DFT results

r²SCAN predicts that AcBeNpN3 in P21/m has a distance between the nearest beryllium and nitrogen atoms of 1.68 Å, a distance between the nearest neptunium and nitrogen atoms of 2.28 Å and a distance between the nearest actinium and nitrogen atoms of 2.67 Å.
r²SCAN gives SrCaSn in #129 a distance between the nearest calcium and tin atoms of 3.22 Å and a distance between the nearest strontium and tin atoms of 3.35 Å.
r²SCAN predicts that Ru₃IrGa₄ in #47 has a distance between the nearest ruthenium and gallium atoms of 2.58 Å and a distance between the nearest iridium and gallium atoms of 2.60 Å.
r2SCAN+U gives LiInUBr₆ in #163 a distance between the nearest lithium and bromine atoms of 2.78 Å, a distance between the nearest uranium and bromine atoms of 2.80 Å and a distance between the nearest indium and bromine atoms of 3.27 Å.
r²SCAN gives LiVN2 in I-42d a distance between the nearest vanadium and nitrogen atoms of 1.80 Å and a distance between the nearest lithium and nitrogen atoms of 2.11 Å.
r2SCAN+U+rVV10 gives SrCdMn₂Cl₈ in #10 a distance between the nearest manganese and chlorine atoms of 2.53 Å, a distance between the nearest cadmium and chlorine atoms of 2.61 Å and a distance between the nearest strontium and chlorine atoms of 2.83 Å.
r2SCAN+rVV10 gives KPb₂BiCl₈ in #10 a distance between the nearest bismuth and chlorine atoms of 2.71 Å, a distance between the nearest lead and chlorine atoms of 2.80 Å and a distance between the nearest potassium and chlorine atoms of 3.02 Å.
r²SCAN predicts that SrAg5 in P6/mmm has a dNN(Ag–Ag) of 2.83 Å and a distance between the nearest strontium and silver atoms of 3.29 Å.
r2SCAN+rVV10 gives Cu₂AsTe₄ in #111 a distance between the nearest copper and tellurium atoms of 2.52 Å and a distance between the nearest arsenic and tellurium atoms of 2.64 Å.
r²SCAN gives Mg₆InSn₂ in #71 a dNN(Mg–Mg) of 3.13 Å, a distance between the nearest magnesium and indium atoms of 3.15 Å and a distance between the nearest magnesium and tin atoms of 3.15 Å.
r2SCAN+rVV10 gives Tl₂CeI₆ in #148 a distance between the nearest cerium and iodine atoms of 3.02 Å and a distance between the nearest thallium and iodine atoms of 3.47 Å.
r²SCAN predicts that Ag₃In in #12 has a dNN(Ag–Ag) of 2.92 Å and a distance between the nearest silver and indium atoms of 2.94 Å.